Computed values

[r2SCAN] hexagonal HfNiAl (P-62m), (20-21) surface plane, spin-paired calculation: surface energy = 2.2 J/m2
[the RPA on formation and cohesion (on r2SCAN's orbitals)] AuBe5-type ZrNi5 (F-43m): cohesive energy by the RPA = 4.82 eV per atom
[r2SCAN] rhombohedral GdMn2 (R-3m): volume = 20 Å³/atom
[r2SCAN] D019 Sc3In: net moment = 0.5 μB/atom; vs experimental value: saturation moment per atom = 0.05 μB